| Compound | Case | Theory | Remark | Result |
|---|---|---|---|---|
| near-interfacial nitrogen vacancy in the Si$_3$N$_4$/Si(001) system | 0.5 Å deep on the Si side of interface 2, 3 Si bonds at the site | r2SCAN | one site in one model; shallow levels aren't counted; the carrier is trapped on other atoms nearby; its rebonding leaves an atom further out short of a bond | stable charge with the Fermi level at the VBM of Si 0.00 e |
| interstitial H near the Si(001)/Si$_2$N$_2$O interface | d = 0.1 Å from interface 2 into a-Si$_2$N$_2$O, bonding: 1 N (q = +1), 1 Si (q = -1) | HISS | one site in one model; shallow levels aren't counted; its depth differs with its charge | stable charge with the Fermi level at the VBM of Si 1 e; stable charge with the Fermi level at the CBM of Si -1 e |
| interstitial H near the interface of ZrO$_2$/SiO$_2$ on Si(001) | at 0.7 Å from interface 2 into a-SiO$_2$ (first a-SiO$_2$/ZrO$_2$ interface), q = +1: bonded to 1 O, q = -1: bonded to 2 Zr | HSE06 | one site in one model; shallow levels aren't counted; its depth differs with its charge | stable charge with the Fermi level at the VBM of Si 1 e; stable charge with the Fermi level at the CBM of Si -1 e |
| Si vacancy near the SiO$_2$/Si(001) interface (model 2) | at a depth of 2.7 Å in the Si from interface 1 | r2SCAN | one site in one model; shallow levels aren't counted; includes a wider rearrangement of the stack | stable charge with the Fermi level at the VBM of Si 0.00 e; stable charge with the Fermi level at the CBM of Si -1 e |
| interstitial O near the Si(001)/Si$_4$O$_5$N$_2$ interface | d = 2.7 Å into a-Si$_4$O$_5$N$_2$ (interface 1), coordination 1 N + 1 Si for charge 0 and 2 Si for charge -2 | HISS | one site in one model; shallow levels aren't counted | stable charge with the Fermi level at the VBM of Si 0.00 e; stable charge with the Fermi level at the CBM of Si -2 e |
| H-decorated V_O near the interface of HfO$_2$/SiO$_2$/Si(001) | 0.1 Å deep in a-SiO$_2$ from interface 1 (top (001) surface of Si) | HISS | one site in one model; shallow levels aren't counted | stable charge with the Fermi level at the VBM of Si 1 e; stable charge with the Fermi level at the CBM of Si -1 e |
| O vacancy near the interfaces of Hf$_{0.5}$Zr$_{0.5}$O$_2$ over SiO$_2$ on Si(001) | in amorphous Hf$_{0.5}$Zr$_{0.5}$O$_2$, 1.7 Å from the first SiO$_2$/Hf$_{0.5}$Zr$_{0.5}$O$_2$ interface (interface 2), site coordinated by 3 Hf | TASK | one site in one model; shallow levels aren't counted; a lower structure may be missing | stable charge with the Fermi level at the VBM of Si 2 e; stable charge with the Fermi level at the CBM of Si 0.00 e |